ordered PtS$_{0.6}$SeTe$_{0.4}$ (P3m1) / r2SCAN+D3(BJ) / lowest zone-centre optic mode frequency (negative when imaginary) 14.00 cm^-1
AlPO$_4$ (P2$_1$) / MACE-MPA-0 (machine-learned potential) / lowest zone-centre optic mode frequency (negative when imaginary) 43.65 cm^-1
BC8 Si, under 2 GPa / PET-OMAD-S (machine-learned potential) / lowest zone-centre optic mode frequency (negative when imaginary) 68.94 cm^-1
PdPtIn$_2$ (Fm$\bar{3}$m) / PBEsol / lowest zone-centre optic mode frequency (negative when imaginary) 83.31 cm^-1
As$_2$O$_2$Se (I4/mmm) / LDA / lowest zone-centre optic mode frequency (negative when imaginary) -192.9 cm^-1
fluorite-type AuIn$_2$, +1% equibiaxial strain in (110) / HSE06 / lowest zone-centre optic mode frequency (negative when imaginary) 108.5 cm^-1
ordered CaSe$_{0.25}$S$_{0.5}$Te$_{0.25}$ (Pmmm) / HSE06 / lowest zone-centre optic mode frequency (negative when imaginary) 72.99 cm^-1
CdZn3W4O16 (P2), -1% biaxial strain in the (100) plane / r²SCAN / lowest zone-centre optic mode frequency (negative when imaginary) 70.10 cm^-1 / mean high-frequency relative permittivity 4.833 / isotropically averaged refractive index n(λ → ∞) 2.198
ordered Cd$_{0.25}$Zn$_{0.75}$Se (P$\bar{4}$m2), +0.75% equibiaxial strain in (110) / CHGNet 0.3.0 (machine-learned potential) / lowest zone-centre optic mode frequency (negative when imaginary) 27.26 cm^-1
MgCuP (F-43m) / MACE-MPA-0+D3(BJ) (machine-learned potential) / lowest zone-centre optic mode frequency (negative when imaginary) 181.0 cm^-1
Sc$_3$Se$_2$S (Immm), [001] axis strained uniaxially by -1% / r²SCAN / lowest zone-centre optic mode frequency (negative when imaginary) 96.98 cm^-1
ordered Rb$_2$S$_{0.5}$Se$_{0.5}$ (P4/mmm), +1% equibiaxial strain in (001) / GAM / lowest zone-centre optic mode frequency (negative when imaginary) 46.98 cm^-1 / mean high-frequency relative permittivity 3.276 / isotropically averaged refractive index n(λ → ∞) 1.810 / birefringence (n$_e$ − n$_o$) -0.001
RhAgCu$_4$ (P4/mmm) / PET-OMAD-S (machine-learned potential) / lowest zone-centre optic mode frequency (negative when imaginary) 84.51 cm^-1
MgZnAl (F-43m) / PET-OMAD-S (machine-learned potential) / lowest zone-centre optic mode frequency (negative when imaginary) 215.8 cm^-1
Ti$_6$GaAs$_2$ (P$\bar{6}$2m) / HSE06 / lowest zone-centre optic mode frequency (negative when imaginary) 125.4 cm^-1
ordered Zn$_{0.5}$Hg$_{0.5}$Se$_{0.75}$Te$_{0.25}$ (P3m1) / PBEsol / lowest zone-centre optic mode frequency (negative when imaginary) 19.69 cm^-1